r2SCAN run on tetragonal Fe2Al3 (space group I4/mmm) finished: shear modulus of elasticity = 101 GPa, Young's modulus (Y) = 238 GPa
r2SCAN run on orthorhombic AgPtSbS2 (space group Cmc2_1) finished: crystallographic density D_x = 7.68 g/cm3, energy above the lowest-energy combination of other phases = -4 meV/atom, atomisation energy per atom = 3.78 eV/atom
learned potential, on a structure that it relaxed and DFT didn't run on monoclinic Hf2CuGa3 (space group Cm), (1 1 1) surface plane, slab: large finished: ΔE_H* (MLFF energy and relaxation, not DFT-relaxed) = -0.55 eV, ΔE_N* (MLFF energy and relaxation, not DFT-relaxed) = -1.48 eV, E_ads(H) − E_ads(N) from an MLIP (MLIP-relaxed structure, no DFT relaxation) = 0.92 eV
r²SCAN+rVV10 run on orthorhombic Ba2TiS4 (space group Pnma) finished: ΔE_f = -2.1 eV/atom
r2SCAN run on Y3MnCo8 (space group R-3m) finished: volume per atom = 15 A^3/atom
r2SCAN run on orthorhombic ZrTi2O (space group Cmmm), (0 2 1) surface plane finished: work function = 3.7 eV
r²SCAN+rVV10 run on tetragonal RbAgSn3 (space group I4mm), element: Sn finished: site-to-site spread in ¹¹⁹Sn isomer shift (δ_max − δ_min) = 0.25 mm/s, ¹¹⁹Sn quadrupole splitting = 1.18 mm/s
r2SCAN run on tetragonal ZrAuGa2 (space group P4/mmm) finished: total magnetic moment per atom = 0.0 μB per atom
r²SCAN+rVV10 run on tetragonal HfZr2Ge2 (space group P4/mbm), (2 2 1) surface plane finished: E_surf = 2.1 J m⁻²
the study of a defect (r²SCAN+rVV10, against HSE06's band edges) run on orthorhombic C2S2F4 (space group Pbca), Sb(S) center finished: ΔE_f of the defect at midgap under optimal growth conditions for its formation = 4.20 eV, defect formation energy E_f (most stable site, E_F at mid-gap, growth conditions favoring the defect) = 4.20 eV
HSE06 run on Sr2ZnO3 (space group Cmc21) finished: ΔE_f = -2.3 eV/atom
r2SCAN run on triclinic Fe2Co13 (space group P-1), (-1 1 3) surface plane finished: adsorption energy of the undissociated NH3 molecule with the r²SCAN meta-GGA = -0.96 eV
r2SCAN run on orthorhombic BaYCuSe3 (space group Cmcm) finished: bulk elastic modulus = 50 GPa
the study of doping limits (r²SCAN, against HSE06's band edges) run on orthorhombic Cd2ZnSe2S (space group Cmc2_1) finished: n-type doping limit below the conduction band minimum = -0.64 eV, E_F − E_V at the p-type doping limit = -0.29 eV
a fit to the RPA's screening (on r²SCAN's bands) run on tetragonal ScInS3 (space group I4_1/amd) finished: screening parameter μ = 1.24 Å⁻¹
r2SCAN run on monoclinic Cu4Al4(TeO4)(SO4)7 (space group Cm), gap: own, wavelength: 589, thickness: 500 finished: calculated offset of the absorption edge above E_g = 0.03 eV, calculated Kane parameter E_p for the transition across the lowest direct bandgap = 0.02 eV, optical constant n at 589 nm = 1.93, birefringence at 589 nm = 0.331
r2SCAN run on tetragonal TiWNi6 (space group P4/mmm) finished: volume per atom = 12 A^3/atom
r²SCAN+rVV10 run on tetragonal LuAgS2 (space group I4_1/amd) finished: ΔE_f = -1.5 eV/atom
LDA run on Mo3Al2C (space group P4132), (221) surface finished: E_surf = 2.5 J m⁻²
the study of adsorption in HSE06+D4 (starting from r²SCAN's structures) run on monoclinic Fe2Ge3O8 (space group C2/m), (1 0 0) surface plane finished: adsorption energy E_ads of CO calculated using HSE06 with the D4 dispersion correction = -0.74 eV, adsorption energy E_ads of H2O calculated using HSE06 with the D4 dispersion correction = -0.84 eV, HSE06-D4 relative adsorption energy ΔΔE_ads(CO − H2O) = 0.09 eV
r2SCAN run on antiperovskite manganese copper nitride (space group Pm-3m) finished: crystallographic density D_x = 6.60 g/cm3, energy above the lowest-energy combination of other phases = 24 meV/atom, atomisation energy per atom = 4.00 eV/atom, total density of states (TDOS) at E_F = 0.29 per eV per atom
r²SCAN+rVV10 run on monoclinic InGa2P3 (space group Cc) finished: ΔE_f = -0.4 eV/atom
r2SCAN run on orthorhombic Ca2AgAu2 (space group Immm) finished: volume per atom = 23 A^3/atom
HSE06 run on monoclinic TiSi2O6 (space group C2/c) finished: calculated direct gap E_g^dir = 5.26 eV